First-principles data

1. S diffusing via O-Si⁴⁺-O in a-SiO2 (model C, site 144, Si-O-Si bond angles of 165° and 142°): r2SCAN (VASP, on a learned potential's structure) defect formation energy relative to the atom in c-Si 2.12 eV, hop reaction energy (E_FS − E_IS) -0.600 eV